Formula; Space group; Case; Theory; Remark; Result
hexagonal LaCl₃ (0001); -; 8.8 Å thick; PBEsol; doubtful: it includes the strain energy of another functional's geometry; surface energy γ 0.4 J m⁻²
marcasite FeTe₂ (0 1 0); Pnnm; 18.5 Å thick; PBE; doubtful; average DOS within approximately ±0.2 eV of the Fermi level 0.567 states/eV per atom
rhombohedral ordered CoSi₀.₂₅Ge₀.₇₅; R3; point defect Sb_Si, 1/4 substitution; PBE; -; ΔE_sub 1.8 eV
ZnGeN2; R-3m; neutral Ge vacancy, 28-atom cell, from the pure elements; LDA; doubtful: it includes the strain energy of another functional's geometry; formation energy E_f 5.0 eV
Ti2Te2P; R-3m; -; r2SCAN+rVV10; doubtful: it includes the strain energy of another functional's geometry; formation enthalpy -1.0 eV atom⁻¹
orthorhombic Si₂P₂S; Cmc2₁; point defect V_P⁰, 30-atom supercell, referenced to the pure elements; SevenNet-0 (machine-learned potential); -; formation energy E_f 1.5 eV
cubic PbZrBa₂O₆; Fm3̄m; point defect La_Ba, 1/8 substitution; vdW-DF-C09; doubtful: it includes the strain energy of another functional's geometry; ΔE_sub 0.1 eV
orthorhombic SnHfO₄ (1 0 0); Cmmm; 16.9 Å thick; HSE06@PBE; -; calculated minimum vertical band gap 3.214 eV